At the r²SCAN level, GaZn3Cu2 [P-3m1] shows a total magnetic moment per atom of 0.00 Bohr magnetons per atom. At the r2SCAN+D4 level, ZrScTe6 [Pm] shows a total magnetic moment per atom of 0.00 Bohr magnetons per atom. According to r2SCAN+D4, Zn3Cu4As2 [I4/mmm] has a total magnetic moment per atom of 0.00 Bohr magnetons per atom. At the PBEsol level, Ir3Zr5B [P6_3/mcm] shows a total magnetic moment per atom of 0.00 Bohr magnetons per atom. According to HSE06, MoIn2Zn3O9 [Cmcm] has a total magnetic moment per atom of 0.00 Bohr magnetons per atom. According to HSE06, Pd3MnO8 [R-3m] has a total magnetic moment per atom of 0.00 Bohr magnetons per atom. According to r2SCAN+U, LiNi2O4 [P4332] has a total magnetic moment per atom of 0.00 Bohr magnetons per atom. At the HSE06+D3 level, Si2As [R-3] shows a total magnetic moment per atom of 0.00 Bohr magnetons per atom.